Formula & Space group & Theory & net magnetic moment μ [μB/atom] \\
\hline
Ag3 O1 & #162 & DFT (r2SCAN) & 0.0 \\
NaGeCl3 & P212121 & r2SCAN+rVV10 & 0.0 \\
V$_{2}$O$_{5}$ (vanadium pentoxide) & #12 & DFT (r2SCAN) & 0.0 \\
NaN$_{3}$ (sodium azide) & #140 & r2SCAN+rVV10 & 0.0 \\